Calculated properties

compound; space group; system; method; remark; E_surf [J m-2]
rhombohedral HgZn₄Te₅(112̄0) slab; R3m; 8.7 Å film; PET-OMAD-S (machine-learned potential); -; 0.25
Ni7Cu3; C2/m; (110) surface, 10.1 Å film; HSE; doubtful: it includes the strain energy of another functional's geometry; 1.20
tetragonal AgZn₂Ga(110) slab; P4/mmm; 7.2 Å film; r²SCAN+D4+SOC; -; 0.65
cubic CeO(001) slab; Fm3̄m; 7.4 Å film; r²SCAN; -; 1.21
Hg3STe2; Imm2; (010) surface, 20.1 Å film; DFT-LDA; doubtful: it includes the strain energy of another functional's geometry; 0.26
L10 VIr(101) slab; P4/mmm; 4.4 Å film; DFT-LDA; doubtful: it includes the strain energy of another functional's geometry; 3.04
CrFe3Sb4; P-3m1; (10-10) surface, 6.8 Å film; r²SCAN; doubtful: it includes the strain energy of another functional's geometry; 0.92
trigonal InGa₃P₃Sb(112̄0) slab; P3m1; 10.1 Å film; HSE; doubtful: it includes the strain energy of another functional's geometry; 0.49
rhombohedral Sc₄Pt₂Ag(101̄1) slab; R3̄m; 11.8 Å film; BEEF-vdW; doubtful: it includes the strain energy of another functional's geometry; 1.35
monoclinic Cd₃Zn₂S₃Te₂(010) slab; Cm; 8.3 Å film; r²SCAN; -; 0.33
Zr6AlO; R-3; (11-20) surface, 4.2 Å film; r²SCAN+SOC; doubtful: it includes the strain energy of another functional's geometry; 1.99
orthorhombic PbCd₃Se₂Te₂(010) slab; Amm2; 15.1 Å film; GGA-PBEsol; -; 0.16